First-principles data

Al<sub>2</sub>MgSe<sub>4</sub> spinel by AM05 → calculated smallest direct gap 1.850 eV
In<sub>4</sub>PAsN<sub>2</sub> in No. 111 by r2SCAN meta-GGA → formation energy -0.06 eV per atom
Ti<sub>2</sub>Mg<sub>2</sub>SrO<sub>7</sub> in No. 44, -3% axial strain in the [100] direction by r2SCAN meta-GGA → volume 11.1 Å³ per atom
Ga5AlSb6 in P3m1 by PET-OMAD-S+D3(BJ) (machine-learned potential) → volume 27.6 Å³ per atom
NaMgP in P4/nmm by PET-MAD-S 1.6 (machine-learned potential) → volume 21.2 Å³ per atom
KCoSe2 in R3m by r2SCAN meta-GGA → lowest optical phonon at the zone centre (negative if imaginary) 104.3 cm⁻¹
ZnCuScMg in No. 216 by WC → calculated band gap 0.00 eV
WV in No. 221 by PBEsol+DMFT → largest lasting moment of a d shell in the paramagnet 0.126 μB, largest instantaneous moment of a d shell 1.780 μB, mass enhancement of the quasiparticles 1.114
Ga<sub>2</sub>B<sub>4</sub>As<sub>3</sub>Sb<sub>3</sub> in No. 156 by r2SCAN meta-GGA → volume 18.9 Å³ per atom
LaY3GePTe2 in Pm by r2SCAN meta-GGA → volume 28.1 Å³ per atom
calcium nitride in No. 164 by HSE06 hybrid DFT → calculated smallest direct gap 3.041 eV; vs measured: Ca3N2 (α, anti-bixbyite, Ia-3): band gap = 1.55 eV
Bi<sub>2</sub>SnZn in No. 122, +1.5% axial strain in the [001] direction by PET-OMat-S (machine-learned potential) → lowest optical phonon at the zone centre (negative if imaginary) 35.34 cm⁻¹
Ba2AuP in Fm-3m by HSE06 hybrid DFT → calculated band gap 1.05 eV
AgAu<sub>4</sub>Ni in No. 123, +4.5% [100]/[001] shear strain by DFT (PBEsol) (remark: without LO-TO splitting) → highest zone-center phonon 225 cm⁻¹
GaAg<sub>3</sub>Ca in No. 107, keeping the BaAg<sub>3</sub>Ga lattice by PBEsol+U → calculated band gap 0.00 eV
D022 ZrAl3 in I4/mmm by PET-OMat-S (machine-learned potential) → lowest optical phonon at the zone centre (negative if imaginary) 123.9 cm⁻¹